We ran HSE06 on r2SCAN geometries on an O atom (bonded to 2 In and 2 Zn; 3.68 Å from the defect) at an O vacancy holding one H (charge -1; as H on metal; the missing O was bonded to 2 In and 2 Zn; nearest metals Zn at 1.7 Å, In at 1.8 Å, Zn at 2.0 Å, In at 2.4 Å and In at 3.5 Å) in amorphous In-Ga-Zn oxide (In:Ga:Zn = 2:1:3) (remark: such values missed their lab check; a learned potential made the glass; it may ionize in a larger cell; metals trap two of the electrons, and in HSE06 such forms are almost never as stable as charge +1) and found that its C_Q(¹⁷O) is -2.26 MHz.
When the La-H pair (La(Hf)–Hᵢ) in monoclinic HfO₂ (P2₁/c) (minimum-energy configuration at every charge state) is calculated with HSE (remark: not checked against measurements), the Fermi level above E_V at which the stable charge state changes between 0 and -2, for a hydrostatic volume change of -1.5% is 4.224 eV, the Fermi level above E_V at which the stable charge state changes between 0 and -2, for a hydrostatic volume change of +1.5% is 4.205 eV, the defect level E(0/-2) − E_v, (001) biaxial strain of +2% is 4.233 eV, the Fermi level above E_V at which the stable charge state changes between 0 and -2, at -1% strain under uniaxial stress along [100] is 4.218 eV and the Fermi level above E_V at which the stable charge state changes between 0 and -2, at +1% strain under uniaxial stress along [100] is 4.185 eV.
When B on Ga's site next to Be on Ga's site in wurtzite GaN (P63mc) (charge 0, Cs symmetry, local vibrational mode: the 9th highest of 11, in a phonon gap) is calculated with r²SCAN (remark: its lab check passed, but had no case like this), the ¹¹B→¹⁰B isotope shift of the harmonic frequency for the defect's B atom is 2.9 1/cm.
When the ligand dissociation step (cyclo[C(CH₂CH₂)CHCHCHCH])Ir(CHD)(ad) → cyclo[C(CH₂CH₂)CHCHCHCH](ad) + Ir(CHD)(ad) on the (100) facet of Ir (chd: 1,3-cyclohexadiene) is calculated with harmonic transition-state theory on r2SCAN+rVV10//rev-vdW-DF2 (remark: the same calculation in rev-vdW-DF2 missed its lab check on barriers; an adsorbate's ring lies on the surface, and has nearly left its metal), the log10 k_fwd (s⁻¹) at 200 °C is 5.8, the log10 k_fwd (s⁻¹) at 300 °C is 7.1 and the log10 k_fwd (s⁻¹) at 400 °C is 8.0.